At the ωB97M-V//ωB97X-D3(BJ) level, the pre-reactive complex for MoOCl₄ + cyclo-(OSiH₂OSiH₂OSiH₂) → MoO(OSiH₂OSiH₂OSiH₂Cl)Cl₃ (gas phase) (singlet; second reactant: a molecular model of a siloxane ring of three Si; surface modeled: silica) (remark: not checked against measurements) shows a relative enthalpy at 298 K (vs. separated reactants) of -40.5 kJ mol⁻¹.
At the RPBE level, N solute atom at the Σ3 (111) symmetric tilt grain boundary about [11̄0] in fcc Rh (one impurity atom per 0.75 nm²) (remark: only its sign in r2SCAN was checked against measurements) shows a ΔW_sep per solute atom (Rice-Wang), as-cleaved solute site, negative for embrittlement of -0.37 eV.
According to r2SCAN meta-GGA, Pt (space group Fm-3m) (in shear on (001) along [110], other stresses relaxed) (remark: a lower, probably false magnetic state was set aside; past the first instability in r2SCAN) has a shear-induced dilatation at 17.5% shear strain of 2.0 %.
At the r2SCAN meta-GGA level, an O atom (bonded to 2 In and 1 Ga; 2.39 Å from the defect) at an O vacancy holding one H (charge -1; as H on metal; the missing O was bonded to 2 Ga and 1 Zn; nearest metals Zn at 1.6 Å, Ga at 1.8 Å, Ga at 1.9 Å, Zn at 3.2 Å and In at 3.3 Å) in InGaZnO₄ in the amorphous state (remark: not checked against measurements; a learned potential made the glass; it may ionize in a larger cell; metals trap two of the electrons, and in HSE06 such forms are almost never as stable as charge +1; without the cell's charged background, about 0.2 eV higher per unit of positive charge; with the core hole its sign may differ) shows an initial-state O 1s core-level shift (CLS) from the mean O binding energy in the defect-free film of 0.28 eV and an O 1s binding energy shift in the initial-state approximation, relative to the same atom without the defect of 0.11 eV.
According to rev-vdW-DF2, Ir(CH₂CHCH₂)(CO)₂ adsorbed on the Ir(111) surface has a Bader net charge Q_ads of -0.06 e, a work function change upon adsorption at one adsorbate per 1.03 nm² of -0.78 eV and a highest harmonic vibrational frequency of the adsorbate of 3108 cm-1.
At the HSE06 hybrid DFT level, the point defect Scᵢ in diamond cubic silicon (space group Fd3̄m) (total magnetic moment 0 μB for q = +3 and 1 μB for q = +2) (remark: such values missed their lab check) shows an emission FWHM at 0 K for electron capture in charge state +3 of 0.10 eV.
According to r2SCAN+rVV10//rev-vdW-DF2, pentaniobium trisilicide (space group I4/mcm) has an E_form of -0.75 eV/atom. Experiment gives Nb5Si3 (I4/mcm) a formation enthalpy of -485.3 kJ/mol (298 K).
According to transition-state theory on CCSD(T)//PBE0-D3(BJ), the gas-phase reaction Ni(Me-amd)2 + H2O → Ni(OH)(Me-amd) + HMe-amd (Me-amd: N,N'-dimethylacetamidinato) (remark: not checked against measurements; the saddle lies below the separated products; the products need a change of spin; the barrier from the reactants' complex may be much higher) has a log10 of the pseudo-first-order rate coefficient (s⁻¹) at 200 °C under 100 Pa of the co-reactant of -2.2, a log10 of the pseudo-first-order rate coefficient (s⁻¹) at 300 °C under 100 Pa of the co-reactant of -1.2 and a log10 of the pseudo-first-order rate coefficient (s⁻¹) at 400 °C under 100 Pa of the co-reactant of -0.6.